At the r2SCAN with HSE06 band edges level, a Hf-on-Si antisite in HfSnSi<sub>2</sub>O<sub>7</sub> (space group C2, no. 5) (optimal growth conditions for forming the defect) (remark: further charges may be stable) shows a formation energy with Fermi level in mid gap of 1.54 eV.
At the r2SCAN with HSE06 band edges level, Al at the Hf position in ordered Hf<sub>0.5</sub>Zr<sub>0.5</sub>O<sub>2</sub> (space group P2<sub>1</sub>, no. 4) (optimal growth conditions for forming the defect) (remark: further charges may be stable) shows a formation energy with Fermi level in mid gap of 0.90 eV.
According to r2SCAN with HSE06 band edges, O at the F position in orthorhombic yttrium(III) fluoride (4c site at fractional coordinates (0.48, 0.25, 0.91), growth optimized for forming this defect) has a formation energy with Fermi level in mid gap of 0.77 eV.
At the r2SCAN with HSE06 band edges level, Nb at the Ti position in ordered Hf<sub>0.5</sub>Ti<sub>0.5</sub>O<sub>2</sub> (space group P-1, no. 2) (optimal growth conditions for forming the defect) shows a formation energy with Fermi level in mid gap of -0.97 eV.
At the r2SCAN with HSE06 band edges level, Ba at the K position in potassium lithium niobium oxide (KLi<sub>4</sub>NbO<sub>5</sub>) (space group P-1, no. 2) (optimal growth conditions for forming the defect) (remark: further charges may be stable) shows a formation energy with Fermi level in mid gap of -0.67 eV.
According to r2SCAN with HSE06 band edges, Al at the Hf position in calcium hafnium oxide (Ca<sub>2</sub>Hf<sub>7</sub>O<sub>16</sub>) (space group R-3, no. 148) (at (0.0, 0.37, 0.89), Wyckoff 18f, defect E<sub>form</sub> minimized over allowed chemical potentials) has a formation energy with Fermi level in mid gap of 0.06 eV.
At the r2SCAN with HSE06 band edges level, the O self-interstitial in CdPtGeO<sub>5</sub> (space group C2/c, no. 15) (chemical potentials set by the host's decomposition products) (remark: further charges may be stable) shows a formation energy with Fermi level in mid gap of 1.02 eV.
According to r2SCAN+rVV10 with HSE06 band edges, the Br self-interstitial in ordered MgBr<sub>0.5</sub>Cl<sub>1.5</sub> (space group R-3m, no. 166) (optimal growth conditions for forming the defect) has a formation energy with Fermi level in mid gap of 3.22 eV.
According to r2SCAN with HSE06 band edges, F at the O position in ordered Hg<sub>0.5</sub>Cd<sub>0.5</sub>O (space group R-3m, no. 166) (chemical potentials set by the host's decomposition products) (remark: further charges may be stable) has a formation energy with Fermi level in mid gap of 0.46 eV.
According to r2SCAN with HSE06 band edges, the vanadium self-interstitial in tetragonal scheelite bismuth vanadium tetraoxide (optimal growth conditions for forming the defect) has a formation energy with Fermi level in mid gap of 0.05 eV.
According to r2SCAN with HSE06 band edges, the Ba self-interstitial in NiAs-type baria (optimal growth conditions for forming the defect) (remark: further charges may be stable) has a formation energy with Fermi level in mid gap of 2.42 eV.
At the r2SCAN with HSE06 band edges level, K at the Ba position in barium calcium palladium oxide (Ba<sub>2</sub>CaPd<sub>3</sub>O<sub>6</sub>) (space group Fmmm, no. 69) (Wyckoff site 8h, x = 0, y = 0.23, z = 0, growth conditions giving the lowest defect formation energy) (remark: further charges may be stable) shows a formation energy with Fermi level in mid gap of -0.32 eV.